Computed values

With RPBE, we obtain for O at the Σ13 (431)[-111] STGB in bcc Mo (A = 1.01 nm² per solute) (remark: the same calculation in r2SCAN missed its lab check) a segregation energy from an interstitial site in bulk Mo (negative if bound) (most stable site) of -2.06 eV.

With PBEsol, we obtain for C at the Mo(110)/TiN(111) coincidence interface with Ti-terminated TiN (solute coverage 1 atom per 0.98 nm², 14:13 coincidence cell, 0.8° rotation, TiN strained 0.2% and -2.7%) (remark: not checked against measurements; an idealized interface, with no sites tried inside the TiN) a segregation energy from an interstitial site in bulk Mo (negative if bound) (most stable site) of -2.19 eV.